Calculated properties

## cubic yttrium sesquioxide (space group Ia-3, cubic), oxygen divacancy (V_O–V_O), charge +1, spin 1/2, about C2 symmetry, nucleus: Y with 5 O at 2.22 to 2.32 Å, 4.19 Å from the atom with the most spin, mean of 2 alike
PBEsol on HSE06 geometries results
remark: hardly checked against measurements for such a metal; the orbital term is left out, and may be large; the isotropic part lacks core polarization
isotropic ⁸⁹Y hyperfine coupling a: -37.0 MHz
axial ⁸⁹Y hyperfine coupling b (A∥ = a + 2b): -2.10 MHz